Calculated properties

- the reaction SiH2I2* → SiHI2* + H* on Co/Si-terminated CoSi2(110): harmonic transition-state theory on rev-vdW-DF2 (remark: this method missed its lab check on barriers; it probably has a faster way to split; no saddle was found on the path) log10(k1/s⁻¹), forward step, T = 200 °C 10.8, log10(k1/s⁻¹), forward step, T = 300 °C 11.3, log10(k1/s⁻¹), forward step, T = 400 °C 11.7, log10 of the reverse rate coefficient in s⁻¹ per surface site at 300 °C, for unit coverages of the reacting species 3.3, log10 of the reactive sticking probability at 300 °C 0.0
- HfOF₂ (amorphous), reaction Hf* + 4 F* + 3 HCl(g) → Hf vacancy + HfFCl3(g) + 3 HF(g) at a top Hf atom (originally bonded to 6 F), 1.39 nm^2 surface supercell: ωB97M-V//r2SCAN+rVV10 (remark: r2SCAN+rVV10 missed its lab check on which materials etch; one site of one small amorphous model) overall reaction energy per atom removed 3.62 eV
- gaseous GaH3(OMe2), name: (dimethyl ether)trihydridogallium: ωB97M-V//ωB97X-D3(BJ) (remark: not checked against measurements; the ion is at best metastable) vertical detachment energy of the anion (weakly bound fragments) 1.04 eV
- cubic Y₂O₃, vacancy–F defect pair (V(O)–F(O)), charge +1, atom: F with 4 Y at 2.35 to 2.41 Å and 4 O at 2.83 to 2.89 Å, part of the defect: PBEsol ΔSCF on r2SCAN geometries (remark: such values missed their lab check, which had only other elements) ΔEB(F 1s) relative to F_O (q = +1) -0.25 eV
- densified form of amorphous SiO₂, one NO molecule, diffusion bottleneck in a single cell, Si8O8 ring, centred 2.05 Å from the closest atom of the pristine glass, closest O···O contact 2.46 Å: rev-vdW-DF2 on r2SCAN+rVV10 geometries (remark: not checked against measurements; the glass is a bond-switching model; the search can miss sites where the gas takes an electron or reacts) Ea for permeation (highest transition state on the easiest route through the glass vs. the free gas) 1.64 eV, diffusion energy barrier ΔE_diff (top of the easiest pathway through the glass, with the lowest-energy site as zero) 1.71 eV
- loss of one Br atom from adsorbed CH₃Br to the Mo(321) surface, leaving CH₃* and Br*: harmonic transition-state theory on rev-vdW-DF2 (remark: this method missed its lab check on barriers) log10(k1/s⁻¹), forward step, T = 200 °C 11.8, log10(k1/s⁻¹), forward step, T = 300 °C 12.0, log10(k1/s⁻¹), forward step, T = 400 °C 12.1, log10 of the reverse rate coefficient in s⁻¹ per surface site at 300 °C, for unit coverages of the reacting species -11.0, log10 of the reactive sticking probability at 300 °C 0.0
- H-terminated GaP(001)-(2×2), reaction Mg(C5H5)2(g) + H* → MgC5H5* + C5H6(g) (exchange with a surface group; the molecule's C atom bonds to the surface group's H atom, and the rest of the molecule stays on the surface) at a surface P atom, dimers with one H each, 1.18 nm² simulation cell: HSE06-D3(BJ)//r2SCAN+rVV10 (remark: not checked against measurements) activation barrier relative to the adsorbed state 1.11 eV, ETS − E(separated reactants) 0.15 eV, Ea,rev (from adsorbed products) 0.75 eV, energetic span of the reaction path, desorption included (largest rise from any state to a later one) 1.11 eV
- zinc-blende InP, La-for-In substitution, neutral defects at 1e20 cm⁻³: r2SCAN + T-matrix and Boltzmann transport (remark: this method missed its lab check) mean defect scattering rate of 0.5 THz phonons 0.36 ns⁻¹, mean defect scattering rate of 1 THz phonons 28 ns⁻¹, mean defect scattering rate of 1.5 THz phonons 88 ns⁻¹, mean defect scattering rate of 2 THz phonons 56 ns⁻¹, mean defect scattering rate of 3 THz phonons 28 ns⁻¹
- elementary step Al(CH₃)₃Cl* → Al(CH₃)₃* + Cl* at the Al/Ni-terminated (110) surface of NiAl: optB88-vdW//rev-vdW-DF2 (remark: the same calculation in rev-vdW-DF2 missed its lab check; only an estimate, as no saddle converged) forward activation barrier from the adsorbed reactant 0.25 eV
- carbon-doped oxide (SiCOH) with one CH3 for every three Si (amorphous Si₃₀C₁₀O₅₅H₃₀ model), one triplet O2 molecule, diffusion bottleneck in a single cell, its center 1.66 Å from the closest atom of the guest-free glass, closest contact d(O–H) = 2.32 Å: r2SCAN on r2SCAN+rVV10 geometries (remark: not checked against measurements; the glass is a bond-switching model; the search can miss sites where the gas takes an electron or reacts; what the saddle joins is unconfirmed; the top is approximate, as no saddle converged) Ea for permeation (highest transition state on the easiest route through the glass vs. the free gas) 0.47 eV, diffusion energy barrier ΔE_diff (top of the easiest pathway through the glass, with the lowest-energy site as zero) 0.55 eV
- elementary step SiI₃CH₂CHCH₂* → SiI₂CH₂CHCH₂* + I* on the Si-terminated (011) surface of IrSi (axes b < a < c): harmonic transition-state theory on RPBE//rev-vdW-DF2 (remark: the reactant is unbound in this method, so this means little) log10(k1/s⁻¹), forward step, T = 200 °C 7.4, log10(k1/s⁻¹), forward step, T = 300 °C 8.4, log10(k1/s⁻¹), forward step, T = 400 °C 9.0
- bare W(110), reaction MoCl5 → MoCl4* + Cl* at a full inhibitor layer of trimethoxy(phenyl)silane (bound by SiPh(OMe)3 → SiC9H13O3* + ½ H2; 1.3 per nm²), less one molecule per cell,, 1.48 nm² cell, gas at 10 Pa: transition-state theory on rev-vdW-DF2//r2SCAN+rVV10 (remark: not checked against measurements; an unconfirmed saddle; other bonds change too; the product can fall back, so it assumes a further step that takes 1 s; with estimated vibrations) log10(r_net / s⁻¹) per site at 250 °C, competing reactions neglected -0.2, log10(r_net / s⁻¹) per site at 400 °C, competing reactions neglected 0.1, log10(r_net / s⁻¹) per site at 550 °C, competing reactions neglected 0.2
- zinc-blende AlP [F-43m], H on P's site, neutral, H relaxed off the site, like an interstitial beside a vacancy, 1e20 defects/cm³: r2SCAN + T-matrix and Boltzmann transport (remark: this method missed its lab check) average phonon-defect scattering rate at 1 THz due to force-constant changes only 0.68 ns⁻¹, average phonon-defect scattering rate at 1.5 THz due to force-constant changes only 6.2 ns⁻¹, average phonon-defect scattering rate at 2 THz due to force-constant changes only 78 ns⁻¹, average phonon-defect scattering rate at 3 THz due to force-constant changes only 160 ns⁻¹, average phonon-defect scattering rate at 4 THz due to force-constant changes only 100 ns⁻¹, average phonon-defect scattering rate at 6 THz due to force-constant changes only 100 ns⁻¹
- gaseous HCl, name: hydrogen chloride: CCSD(T)//ωB97X-D3(BJ) (remark: not checked against measurements) ionization energy (adiabatic) 12.65 eV
- gas-phase dissociation CH2=CF → CF + CH2, parent molecule: 1-fluorovinyl radical: PBE0-D3(BJ)//ωB97X-D3(BJ) (remark: not checked against measurements) dissociation energy at 0 K 5.46 eV
- orthorhombic Sb₂Se₃, Si-for-Sb substitution, Wyckoff 4c, CN = 5 (Se), d_avg = 2.84 Å, μi = μi(elemental phase): HSE (remark: not checked against measurements) formation energy at the VBM for charge state -1 1.55 eV